First-principles data

[r2SCAN+SOC] ScHfZr2N4 (No. 10), neutral antisite Hf on the Sc sublattice, 32-atom cell, from the pure elements (remark: doubtful: it includes the strain energy of another functional's geometry): E_form = 0.78 eV
[rVV10] CaPS3 (No. 148), sheet, 1 layer: electron effective mass = 0.67 m_0
[r2SCAN+SOC] La4PoTe3 (No. 221), neutral La vacancy (next to 6 Te), 32-atom cell: electronic DOS in a window of about ±0.4 eV centered on the Fermi energy = 0.654 states/eV per atom
[r²SCAN] SnSi6C4Ge3 (P1): electronic DOS in a window of about ±0.4 eV centered on the Fermi energy = 0.131 states/eV per atom
[PBEsol] In5NAs3Sb (R3m), (11-20) surface, 8.4 Å film: EA = 4.42 eV
[r²SCAN] Ba2SrS3 (No. 164), (10-10) slab, 15.2 Å film: EA = 2.05 eV
[MACE-MPA-0 (machine-learned potential)] Ru2Co3Ni2 (No. 8): lowest ω_opt(Γ) (< 0 if imaginary) = 137.2 1/cm
[r²SCAN] Ti4Mo3 (No. 12), (001) slab, 10.4 Å film: E_surf = 2.54 J/m²
[MACE-MPA-0 (machine-learned potential)] AlB3P2As2 (No. 156) (remark: doubtful: it relaxed to a cell whose proportions differ from the given one's by over 8%): formation energy per atom = -0.10 eV/atom
[LDA] La8Ge5Bi (No. 82), Ge-site Ga (site 1 of 2), 1 in 10: electronic DOS in a window of about ±0.4 eV centered on the Fermi energy = 0.668 states/eV per atom
[PBEsol] ordered Ge0.5Si0.5O2 (No. 47), neutral Si vacancy (site 2 of 2), 48-atom cell, from the pure elements: E_form = 14.38 eV
[r²SCAN] Ba5LaO6 (No. 12), neutral O vacancy (site 2 of 2), 36-atom cell: mean outward relaxation of the nearest neighbours around the defect = 0.088 Å, maximum change in position of a host atom = 0.117 Å
[HSEsol] Ga3Al3N4As2 (No. 156), neutral Ga vacancy (next to 4 N), 36-atom cell: electronic DOS in a window of about ±0.4 eV centered on the Fermi energy = 0.077 states/eV per atom
[r²SCAN] Ag3Cu2Al2 (No. 160), Cu-site Ni (next to 6 Ag and 6 Cu), 1 in 8: electronic DOS in a window of about ±0.4 eV centered on the Fermi energy = 0.313 states/eV per atom
[r2SCAN+D3(BJ)] Ge2S3Se (Cm), As substituting for Se, 1 in 6: cell spin magnetic moment = 1 μ_B, maximum atom-resolved spin moment = 0.450 μ_B
[r²SCAN] Ta3Nb5 (P4/mmm), (110) surface, 11.6 Å film: E_surf = 2.34 J/m²